Calculations on Au$_3$AgIn$_3$Sn$_2$ [C222$_1$] with DFT (PBEsol) yield a calculated energy gap of 0.00 eV.
With HSE06+D3, we obtain for Sn$_2$PtS$_6$ [C2/m] ((001) in-plane biaxial strain of -1%) a calculated energy gap of 2.30 eV.
With RS-DDH, we obtain for SrLa$_2$PbO$_6$ [R$\bar{3}$] a calculated energy gap of 4.43 eV.
With DSH, we obtain for UH2O4 [Cmce] (+3% biaxial strain in the (100) plane, other dimensions held) a calculated energy gap of 6.20 eV.
With DFT (PBEsol), we obtain for ZnAc2O4 [I4/mmm] (+1% biaxial strain in the (001) plane) a calculated energy gap of 0.91 eV.
With DFT (PBEsol), we obtain for Zn$_3$PrBi$_2$ [P$\bar{3}$m1] (+3.6% biaxial (0001) strain at constant perpendicular cell length) a calculated energy gap of 0.00 eV.
Calculations on C$_{16}$H$_2$Br$_2$F$_{10}$N$_4$ [P$\bar{1}$] (under 2 GPa pressure) with r2SCAN+D3(BJ) yield a calculated energy gap of 1.96 eV.
Calculations on 2H-BaNiO3 [P63/mmc] with TPSSh yield a calculated energy gap of 2.57 eV.
Calculations on HfSnS$_4$ [P$\bar{3}$m1] with DSH yield a calculated energy gap of 2.12 eV.
With DFT (r2SCAN), we obtain for Ba$_2$MnZnO$_2$SeS [P3m1] (AFM, alternating (0001) planes) (remark: doubtful) a calculated energy gap of 1.04 eV.
Calculations on AISe (AgInSe$_2$) [P4$_2$/m] (+0.5% uniaxial deformation along [100]) with DD-r2SCANH yield a calculated energy gap of 3.99 eV. In experiments on unstrained AgInSe2 (chalcopyrite, I-42d), the band gap is 1.24 eV (300 K).
With evGW0@r2SCAN, we obtain for Ge$_2$Te$_5$ [C2/m] a calculated energy gap of 0.69 eV.